Simulation summary

When ordered Cd0.2Zn0.8Te (space group P3m1, #156) is calculated with DD-r²SCANH with spin-orbit coupling, the calculated band gap is 1.85 eV.
When Sc2Ba3O5F2 (space group I4/mmm, #139) is calculated with DFT-HSE06, the volume is 16.5 Å³ per atom.
When a neutral Cu vacancy in CuVS3 (space group C2221) (Cu-rich) is calculated with DFT-r2SCAN, the formation energy is 1.65 eV.
We ran DFT-r2SCAN on a TaThN3(100) slab (space group Pnma, #62) and found that its surface energy is 1.52 J/m².
When an AlBaGeN3(010) slab (space group Cc, #9) is calculated with DFT-r2SCAN, the semilocal ionisation energy is 4.32 eV and the semilocal electron affinity is 0.93 eV.
We ran DFT-r2SCAN on W3Al2Si4 (space group C2) and found that its bulk modulus is 215 GPa.
When CsSc10Hf4S24 (space group P2/m) is calculated with r²SCAN+rVV10, the formation energy is -2.01 eV per atom.
We ran r²SCAN+rVV10 on Se2S7 (space group P31, #144) and found that its density is 2.42 g/cm³, its energy above competing phases is 39 meV/atom and its cohesive energy is 2.95 eV/atom.
We ran DFT-r2SCAN on Al2GaBeGeN5 (space group C2221, #20) and found that its density is 4.51 g/cm³, its energy above competing phases is 34 meV/atom and its cohesive energy is 5.22 eV/atom.
We ran DFT-HSE06 on CsTaWN4 (space group R-3m) and found that its calculated band gap is 2.86 eV.
We ran DFT-r2SCAN on a TaCu5Sm2Ba4O14(101) slab (space group P4/mbm, #127) and found that its surface energy is 1.27 J/m².
We ran r²SCAN+rVV10 on Ga2CdSiAs4 (space group I-42m, #121) and found that its density is 5.21 g/cm³, its energy above competing phases is 11 meV/atom and its cohesive energy is 3.36 eV/atom.
When an ordered Ba1.5Sr0.5CaMoO6(113) slab (space group P-4m2, #115) is calculated with DFT-r2SCAN, the surface energy is 1.03 J/m².
We ran DD-RSH-CAM with spin-orbit coupling on Cu2HgZn5Al2Te10 (space group C2) and found that its calculated excess of the least direct gap over the band gap by DD-RSH-CAM is 0.00 eV.
We ran DFT-r2SCAN on delafossite copper tantalum nitride and found that its density is 9.15 g/cm³, its energy above competing phases is 149 meV/atom and its cohesive energy is 6.06 eV/atom.
We ran DFT-HSE06 on bismuth vanadate (space group Pbcn, #60) and found that its calculated least direct gap is 3.73 eV and its calculated band gap with spin-orbit coupling is 3.49 eV.
When NiCeLa2O6 (space group P4/mmm, #123) is calculated with r²SCAN+U, the net magnetic moment is 0.00 μB per atom.
We ran DFT-r2SCAN on PdMgCa (space group Pnma, #62) and found that its net magnetic moment is 0.00 μB per atom.
When LiCu3ZnSi2S7 (space group Cc) is calculated with DFT-r2SCAN, the bulk modulus is 72 GPa.
We ran r²SCAN+rVV10 on LiVMoO6 (space group C2/m) and found that its density is 3.86 g/cm³, its energy above competing phases is 52 meV/atom and its cohesive energy is 5.60 eV/atom.
When Al2Cu2CaLi (space group Cmmm, #65) is calculated with DFT-PBEsol, the volume is 17.1 Å³ per atom.
We ran QSGW on ordered Mg0.4Zn0.6Te0.2S0.8 (space group R3m, #160) and found that its least direct gap by QSGW is 2.47 eV.
We ran DFT-r2SCAN on ZnBe4Ni5 (space group R-3m, #166) (remark: the magnetic order is undecided) and found that its net magnetic moment is 0.05 μB per atom.
When Sc2TaN2 (space group P4/nmm) is calculated with DFT-r2SCAN, the net magnetic moment is 0.00 μB per atom.
We ran DFT-r2SCAN on Fe3MnSr2As4 (space group P42/mcm, #132) and found that its largest atomic moment is 3.72 μB, its magnetisation is 0.00 T, its size of the spin polarisation at Fermi level is 0.00 % and its lead of parallel spins over the best other order is -204.5 meV per magnetic atom.
When TlIO7Se (space group P21, #4) is calculated with r²SCAN+rVV10, the volume is 14.8 Å³ per atom.
When Rb4La4HfOsTa6O28 (space group Cm) is calculated with r²SCANh, the calculated band gap is 1.61 eV.
When Hf2TiNb4C5 (space group P-3m1) is calculated with DFT-r2SCAN, the formation energy is -0.82 eV per atom.
When ZnBe3O4 (space group I-42m) is calculated with r²SCAN+rVV10, the elongation of the equilibrium shape is 1, the flatness of the equilibrium shape is 1.08, the share of the equilibrium shape on its main form of face is 71 %, the mean surface energy of the equilibrium shape is 1.49 J/m², the formation energy of a 5 nm particle is -2.502 eV per atom and the sphericity of the equilibrium shape is 0.90.
When Cd5Ag4Cs (space group P4/nmm, #129) is calculated with r²SCAN+rVV10, the volume is 25.2 Å³ per atom.
When TaSrBaRb3O6 (space group C2, #5) is calculated with DFT-r2SCAN, the bulk modulus is 68 GPa.
We ran DFT-HSE06 on AlGeSe (space group R-3m, #166) (carriers: holes) (remark: or more) and found that its hole mass in HSE06, in the heaviest direction is 50 mₑ.